First-principles data

- tetragonal moly disilicide (I4/mmm, tetragonal), (001) cleavage with Ru replacing Mo atoms at the fracture plane, C11b structure, 2.44 Ru per nm² or 1 per 4 primitive cells of the plane, charge-neutral cell, cleaved between atomic planes 1.33 Å apart, Si-terminated on both sides: r²SCAN (remark: not checked against measurements) change in the rigid work of separation per Ru atom (from the pure crystal's) -0.77 eV, peak traction (in rigid separation) 34.8 GPa, relative change in the peak traction (from the pure crystal's) -1.5 %